DFT results

O interstitial in a TiN(001)/amorphous HfO2/TiN(001) stack, 1.9 Å from the terminating plane of the electrode at interface 2, density per area 8.6×10¹³ cm⁻² by LAK (remark: one site in one model; the defect moves or rebonds away from this site; includes a wider rearrangement of the stack; not checked against measurements) => formation energy at the electrode's Fermi level (against O2 molecules) -4.94 eV